First-principles data

| formula | space group | system | functional | remark | result | experiment |
|---|---|---|---|---|---|---|
| SrHfO3 | Cmcm | - | HSE06 | - | calculated widest gap near the Fermi level 5.648 eV; calculated gap between filled and empty levels 5.648 eV | SrHfO3 (cubic perovskite, Pm-3m): band gap = 6.1 eV |
| Ba2MgSi2O7 | C2/c | Sn substituting for Si, 1 in 8 | HISS | doubtful: the cell isn't fully relaxed | calculated widest gap near the Fermi level 6.449 eV; calculated gap between filled and empty levels 6.449 eV | Ba2MgSi2O7 (phase not stated): band gap = 7.44 eV (approximate, host of Eu-doped phosphor, photoluminescence excitation) |
| potassium neodymium tungstate | C2/m, monoclinic | - | HSE06 | doubtful | calculated widest gap near the Fermi level 5.150 eV; calculated gap between filled and empty levels 5.150 eV | - |
| magnesium orthovanadate | Cmce, orthorhombic | S substituting for O (S_O) (site 1 of 3), 1 in 16 | PBEsol | - | calculated widest gap near the Fermi level 2.196 eV; calculated gap between filled and empty levels 2.196 eV | undoped Mg3V2O8 (Cmce): optical gap = 3.85 eV (fundamental absorption boundary, optical absorption) |
| InGa3As4 | Pm, monoclinic | - | r2SCAN0 | - | calculated widest gap near the Fermi level 1.638 eV; calculated gap between filled and empty levels 1.638 eV | In0.25Ga0.75As (alloy, F-43m): band gap = 1.18 eV (film, strained on GaAs, optical measurement) |
| CdTiTeO6 | P312, trigonal | - | HISS | - | calculated widest gap near the Fermi level 4.592 eV; calculated gap between filled and empty levels 4.592 eV | - |
| HPbSeBr | C2/m, monoclinic | - | r²SCAN | - | calculated widest gap near the Fermi level 2.018 eV; calculated gap between filled and empty levels 2.018 eV | - |
| Tl2SeBr6 | I4/m, tetragonal | neutral Tl-site vacancy (V_Tl), 36-atom cell | HSE06 | - | calculated widest gap near the Fermi level 2.389 eV; calculated gap between filled and empty levels 0.000 eV | - |
| ScGa3Al2N6 | R3, rhombohedral | P substituting for N (P_N) (site 2 of 4), 1 in 24 | HSE06 | - | calculated widest gap near the Fermi level 3.695 eV; calculated gap between filled and empty levels 3.695 eV | - |
| Cs4FeO3 | P-1, triclinic | neutral O interstitial (O_i), 32-atom cell | evGW0@r2SCAN | doubtful | calculated widest gap near the Fermi level 1.568 eV | - |
| MgCd6ZnSe8 | I-4m2, tetragonal | neutral Cd-site vacancy (V_Cd), 32-atom cell | HSE06 | doubtful: the moment doesn't fit the electron count, so bands are partly filled on this k-mesh | calculated widest gap near the Fermi level 1.311 eV; calculated gap between filled and empty levels 0.000 eV; net spin moment of the cell 1.75 μB; largest spin moment on one atom 0.300 μB | - |
| TiPtS2Se2 | Pm | neutral Pt-on-Se antisite (next to 1 Pt and 2 Ti), 24-atom cell | DD-RSH-CAM | - | calculated widest gap near the Fermi level 1.045 eV; calculated gap between filled and empty levels 1.045 eV | - |
| LaIrH6 | R-3m, rhombohedral | Ce substituting for La (Ce_La), 1 in 4 | HSE06 | doubtful | calculated widest gap near the Fermi level 3.297 eV; net spin moment of the cell 1 μB; largest spin moment on one atom 0.976 μB | - |
| Ga3Al4PAs6 | Cm, monoclinic | Si substituting for Ga (Si_Ga) (next to 2 As and 2 P), 1 in 6 | HSE06 | - | calculated widest gap near the Fermi level 1.472 eV; calculated gap between filled and empty levels 0.000 eV | - |
| CdIn7Se8 | Pm, monoclinic | middle pair | GAM | - | calculated widest gap near the Fermi level 0.215 eV; calculated gap between filled and empty levels 0.000 eV | - |
| NaVF4 | P21/c, monoclinic | Cl substituting for F (Cl_F) (site 3 of 4), 1 in 32 | PBEsol | - | calculated widest gap near the Fermi level 1.018 eV; calculated gap between filled and empty levels 0.000 eV | - |
| scheelite-type zirconium silicate | - | Co substituting for Si (Co_Si), 1 in 4 | evGW0@r2SCAN | doubtful | calculated widest gap near the Fermi level 2.806 eV | undoped ZrSiO4 (amorphous): band gap = 6.0 eV |
| K3Na2I5 | Immm | S substituting for I (next to 4 K and 2 Na), 1 in 15 | PBEsol | - | calculated widest gap near the Fermi level 3.349 eV; calculated gap between filled and empty levels 0.141 eV | - |
| InGa2AlSb4 | C2, monoclinic | - | r²SCAN | - | calculated widest gap near the Fermi level 0.412 eV; calculated gap between filled and empty levels 0.412 eV | - |
| K2GeCl6 | I4/m, tetragonal | neutral H interstitial (H_i), 36-atom cell | r2SCANh | doubtful: the result may have an error that comes from the set-up or the analysis | calculated widest gap near the Fermi level 2.009 eV | - |
| Cd3Zn3Se2Te4 | P3m1, trigonal | Hg substituting for Cd (Hg_Cd) (site 1 of 3), 1 in 12 | r2SCANh | - | calculated widest gap near the Fermi level 1.151 eV; calculated gap between filled and empty levels 1.151 eV | - |
| SrCu2GeS4 | P3221, trigonal | - | LDA | - | calculated widest gap near the Fermi level 1.217 eV; calculated gap between filled and empty levels 1.217 eV | SrCu2GeS4 (trigonal): band gap = 2.8 eV |
| tetracalcium trialuminate | I-43m, cubic | Se substituting for O (Se_O) (3-fold site), 1 in 26 | r²SCAN | - | calculated widest gap near the Fermi level 3.861 eV; calculated gap between filled and empty levels 3.861 eV | - |
| Ga3AlSe4 | P63mc, hexagonal | - | HISS | - | calculated widest gap near the Fermi level 2.083 eV; calculated gap between filled and empty levels 2.083 eV | - |
| SrGa4O7 | C2/c, monoclinic | As substituting for O (As_O) (site 4 of 4), 1 in 14 | PBE0 | - | calculated widest gap near the Fermi level 2.203 eV; calculated gap between filled and empty levels 2.203 eV; net spin moment of the cell 1 μB; largest spin moment on one atom 0.362 μB | - |
| BaRh2F12 | P-1, triclinic | neutral F-site vacancy (V_F) (site 1 of 6), 30-atom cell | rVV10 | doubtful: the result may have an error that comes from the set-up or the analysis | calculated widest gap near the Fermi level 0.313 eV | - |
| In4Al3P6As | P1, triclinic | neutral As-on-P antisite defect (As_P) (site 3 of 6), 28-atom cell | HSE06 | - | calculated widest gap near the Fermi level 1.980 eV; calculated gap between filled and empty levels 1.980 eV | - |
| BeCd4S5 | I-4, tetragonal | Se substituting for S (Se_S) (next to 4 Cd), 1 in 15 | HSE06 | - | calculated widest gap near the Fermi level 2.545 eV; calculated gap between filled and empty levels 2.545 eV | - |
| In3Ga2Al2As7 | P1 | neutral As-on-Al antisite (site 1 of 2), 28-atom cell | HSE06 | - | calculated widest gap near the Fermi level 0.294 eV; calculated gap between filled and empty levels 0.294 eV | - |
| C2NH8Br | P21/m, monoclinic | Cl substituting for Br (Cl_Br), 1 in 4 | HSE06+D3 | - | calculated widest gap near the Fermi level 6.350 eV; calculated gap between filled and empty levels 6.350 eV | - |
| Ti3Si5C8 | R3m | Ge substituting for Si (site 1 of 5), 20% Ge | HSE06 | - | calculated widest gap near the Fermi level 1.533 eV; calculated gap between filled and empty levels 1.533 eV | - |
| RbKSe5 | Cm, monoclinic | neutral Rb-site vacancy (V_Rb), 28-atom cell | HSE06 | - | calculated widest gap near the Fermi level 1.557 eV | - |